Calculated properties

According to r²SCAN, Zn<sub>3</sub>CaFr<sub>2</sub>F<sub>12</sub> in R-3m has a N_3d(E<sub>F</sub>) of Ca in states/(eV·Ca atom) of 0.019, a N_3d(E<sub>F</sub>) of Zn in states/(eV·Zn atom) of 0.51 and a N_2p(E<sub>F</sub>) of F in states/(eV·F atom) of 0.28.
According to r²SCAN, In<sub>2</sub>Ir<sub>3</sub>Zr<sub>2</sub> in R-3m has a ΔH<sub>f</sub> of -0.73 eV atom⁻¹.
At the r2SCAN+rVV10 level, C<sub>15</sub>H<sub>13</sub>Cl<sub>4</sub>N<sub>3</sub>Zn in Imm2 shows an effective electron mass in the b direction of 0.93 mₑ, an effective mass of electrons along the crystallographic c axis of 1.3 mₑ and an electron mass parallel to the a-axis of 2.9 mₑ.
At the r2SCAN with spin–orbit coupling level, Na3Y2ScO6 in C2/m shows a spin splitting of the valence band of 0.00 meV, a k-linear spin-splitting coefficient of the valence band of 0.00 eV Å, an energy separation of the spin-split conduction bands of 0.00 meV and a conduction-band spin-splitting coefficient α of 0.00 eV Å.